Compound & Case & Method & Remark & Solute binding energy relative to a substitutional site in bulk Mo, negative if bound [eV] \\
\hline
Ga at the Σ13 (431)[-111] symmetric tilt grain boundary in bcc Mo & Mo substitutional site, 2.3 Å off the boundary plane, 1 solute/1.01 nm² & r2SCAN & this method missed its lab check & -0.14 \\